* a-In-Zn-O (cation ratio In:Zn = 1:2), O atom (bonded to 1 In and 3 Zn; 3.60 Å from the defect) at an O vacancy (charge 0; the missing O was bonded to 2 In and 1 Zn; nearest metals Zn at 1.6 Å, In at 1.7 Å, In at 1.8 Å, In at 3.3 Å and Zn at 3.6 Å): r2SCAN meta-GGA (remark: not checked against measurements; a learned potential made the glass; with the core hole its sign may differ) initial-state O 1s binding-energy shift (relative to its element's mean in the defect-free film) 0.27 eV, initial-state O 1s binding-energy shift (relative to the same atom without the defect) -0.15 eV